Calculated properties

Task: estimate the r²SCAN+U+rVV10 result for TlCuCrCl<sub>6</sub> [C2, No. 5].
Answer: electron mass (along b) 14 m_e and electron mass (at 2° from c) 36 m_e

Task: estimate the r²SCAN+U result for Ca<sub>3</sub>LaTi<sub>4</sub>O<sub>12</sub> [Pm, No. 6].
Answer: magnetic moment 0.05 μB/atom

Q: What does r²SCAN give for ZrAs [R3m, No. 160]?
A: The absorption of a small sphere in water (400 to 700 nm) is 13 μm²/μm³ and the absorption of a small sphere in water (700 to 1350 nm) is 5.3 μm²/μm³.

Task: estimate the r²SCAN+rVV10 result for KBeGaBr4 [P21/m].
Answer: quadrupole coupling size (Be) 0.093 MHz, highest NQR line (Be) 0.053 MHz, field gradient Vzz (Ga) -0.94 ×10²¹ V/m², field gradient's asymmetry (Ga) 0.83, quadrupole coupling size (Ga) 3.87 MHz and highest NQR line (Ga) 2.14 MHz

Task: estimate the r²SCAN result for Pd<sub>5</sub>Au<sub>4</sub>In [P4/mmm, No. 123].
Answer: states at Fermi level with spin-orbit coupling 0.30 per eV per atom

Task: estimate the r²SCAN result for Au<sub>2</sub>PdSn [P4/mmm, No. 123].
Answer: nearest neighbours (Au–Au) 2.88 Å and nearest neighbours (Pd–Sn) 2.88 Å

Q: What does r²SCAN give for YPtAs [P6<sub>3</sub>/mmc, No. 194]?
A: The interband ε2 (0.5 eV) is 9.5, the interband ε2 (0.75 eV) is 35, the interband ε2 (1 eV) is 20, the interband ε2 (1.25 eV) is 19, the interband ε2 (1.5 eV) is 20 and the interband ε2 (2 eV) is 14.

Task: estimate the r²SCAN result for Ba2CrPaS6 [P21/c].
Answer: theoretical least direct gap slope with log volume -3.40 eV, log moment slope with log volume 0.36 and hydrostatic bulk modulus 71.8 GPa